Computed values

free-standing (011) slab of monoclinic (P21/c) HfO₂ with 8 cation layers, uncapped, biaxial strain: -3% / r²SCAN on r²SCAN+rVV10 geometries (remark: not checked against measurements) / surface energy per unit area (mean of both faces, relative to the equally strained crystal): 1.73 J/m2 / relative energy (unstrained monoclinic P21/c bulk taken as zero): 558.1 meV per cation / energy of the bulk counterpart under the same strain above the strain-free bulk P21/c phase: 85.3 meV per cation / absolute electrostatic potential energy difference between the vacuum regions on either side of the slab: 0.00 eV
free-standing ZrO₂ slab (parent phase: polar orthorhombic Pca21, orientation: (100), cation layers: 6), polar axis ∥ c, 1 O_ads (peroxide)/26 Å² on each face / PBEsol on r²SCAN+rVV10 geometries (remark: not checked against measurements; it may have no barrier to the lower form; only metastable) / surface energy per unit area (mean of both faces, relative to the crystal and free O2 at 0 K): 1.40 J/m2 / ΔE vs. bulk m-phase (P21/c) and free O₂ at 0 K: 426.2 meV per cation / chemisorption energy per O from O₂ as a peroxo species on the bare film (negative when favoured): -0.097 eV / absolute electrostatic potential energy difference between the vacuum regions on either side of the slab: 0.00 eV